HSE06 gives the neutral oxygen interstitial in trigonal Cr2Ti3NbN6 in No. 156 (48-site supercell) a mean density of states in a window of roughly ±0.4 eV centred on EF of 0.230 states/eV per atom, a near-EF spin polarization of -9.42 %, a net μ_spin per cell of 20.49 μB and a maximum site-projected spin moment of 2.529 μB.

SOGGA predicts that tetragonal Pd3Ni3GeSi5 in No. 99 has a mean density of states in a window of roughly ±0.4 eV centred on EF of 0.311 states/eV per atom.

LDA predicts that CaNb2Ir2 in I4/mmm has a mean density of states in a window of roughly ±0.4 eV centred on EF of 0.524 states/eV per atom.

PBEsol predicts that hexagonal ScAgGa in No. 187 has a mean density of states in a window of roughly ±0.4 eV centred on EF of 0.648 states/eV per atom, a Hill-averaged shear modulus GH of 51.11 GPa, a Young's modulus (Voigt–Reuss–Hill average) of 130.2 GPa, a C11 of 198.1 GPa, a C12 of 76.60 GPa and a C13 of 56.91 GPa.